Computed values

crystal  symmetry  system  theory  remark  total spin moment ms of the cell [μB]  max. atomic spin moment ms [μB]
trigonal AlB2As3  P3m1, No. 156  substitutional Si impurity at the As site (Si_As) (next to 3 Al and 1 B), 1 of 27 replaced  PBE0  doubtful  0.000  0.000